First-principles data

| Formula | Symmetry | System | Method | Remark | ΔE_sub [eV] |
|---|---|---|---|---|---|
| CuAu-ordered Ga2PAs | P-4m2 | C substituting for P, 1 in 8 | MACE-MPA-0 (machine-learned potential) | - | 2.56 |
| Cu3Au-type Ir3Hf | - | Y-on-Hf substitution, 1 in 8 | WC | doubtful: it includes the strain energy of another functional's geometry | 1.68 |
| half-Heusler SnCuMg | - | Al-on-Mg substitution, 1 in 8 | DFT (LDA) | doubtful: it includes the strain energy of another functional's geometry | 0.20 |
| TiMg2GeO6 | R3 | Ga-on-Ge substitution, 1 in 4 | vdW-DF | doubtful: it includes the strain energy of another functional's geometry | 1.07 |
| TaCr3CN3 | P3m1 | P-on-C substitution, 1 in 4 | DFT (LDA) | - | 0.56 |
| Ge4Si | Cm | Al-on-Ge substitution (site 1 of 8), 1 in 24 | DFT-PBEsol | doubtful: it includes the strain energy of another functional's geometry | 0.39 |
| WSiC2 | P63mc | B-on-C substitution (4-fold site), 1 in 16 | DFT-PBE | - | 0.47 |
| Mg3Zn5O8 | P3m1 | Ag substituting for Zn (site 5 of 5), 1 in 15 | DFT-PBEsol | - | 3.84 |
| HfZrO4 | Pban | La substituting for Zr, 1 in 4 | DFT-PBEsol | - | 2.84 |
| 3C-SiC | F-43m | In-on-Si substitution, 1 in 16 | PET-OMat-S (machine-learned potential) | - | 3.96 |
| GaAl3 | Cmmm | Si substituting for Al (next to 8 Al and 4 Ga), 1 in 24 | SevenNet-0 (machine-learned potential) | - | 0.38 |
| Ni3Pt2 | C2/m | Mn-on-Ni substitution (site 1 of 2), 1 in 18 | DFT-PBE | - | -0.63 |